At the PBEsol ΔSCF on r2SCAN+rVV10 geometries level, a surface Zn atom (bonded to 4 O; 1.1 Å below the adsorbate-free surface's top heavy atom; one of 3 alike) beside reacted AlCl3 (split into AlCl2 (on O and Zn) and Cl (on Zn)) on hydroxylated wurtzite ZnO(0001) (5.6 bridging OH/nm²) (coverage 0.92 per nm²) (remark: its lab check passed, but had no case like this; the slab has an unscreened polarization field; the slab's own field lowers the top's lines by roughly 0.2 eV against the substrate's; its calibration, in a metal, may not carry over; other products may be lower) shows a Zn 2p3/2 core ionization energy (relative to the vacuum level of the surface with no adsorbate, calibrated using one experimental peak) of 1024.45 eV. According to r2SCAN ΔSCF on r2SCAN+rVV10 geometries, a Zn atom (bonded to 2 C, and to N of the surface) of intact adsorbed ZnEt2 on β-Si3N4 (10-10) facet functionalized with NH2 at 4.5/nm² and NH at 4.5/nm² (coverage 0.76 per nm²) (remark: its lab check passed, but had no case like this; its calibration, in a metal, may not carry over) has a Zn 2p3/2 core ionization energy (relative to the vacuum level of the surface with no adsorbate, calibrated using one experimental peak) of 1025.66 eV.